DFT-r2SCAN gives monoclinic BaNbP2O8 in C2/m, no. 12 a shortest distance from P to its first shell of neighbours of 1.509 Å and a longest distance from P to its first shell of neighbours of 1.550 Å.
DFT-r2SCAN gives monoclinic TaNbAsP in Pc, no. 7 a shortest distance from P to its first shell of neighbours of 2.547 Å and a longest distance from P to its first shell of neighbours of 2.602 Å.
DFT-r2SCAN predicts that monoclinic InAl7N5AsP2 in Pm, no. 6 has a shortest distance from P to its first shell of neighbours of 2.231 Å and a longest distance from P to its first shell of neighbours of 2.401 Å.
DFT-r2SCAN predicts that monoclinic BaP3 in C2/m, no. 12 has a shortest distance from P to its first shell of neighbours of 2.179 Å and a longest distance from P to its first shell of neighbours of 2.227 Å.